1. RbPTeO$_5$ (P$\bar{1}$, triclinic): HSE06 computed smallest direct gap 5.41 eV, bandgap calculated with spin–orbit coupling (SOC) 5.26 eV, computed lowest direct bandgap including spin-orbit interaction 5.35 eV
2. Pb2VO2(SeO3)2Cl (P21): HSE06 computed smallest direct gap 2.62 eV, bandgap calculated with spin–orbit coupling (SOC) 2.49 eV, computed lowest direct bandgap including spin-orbit interaction 2.63 eV [experiment: Pb2VO2(SeO3)2Cl (monoclinic): band gap = 2.41 eV]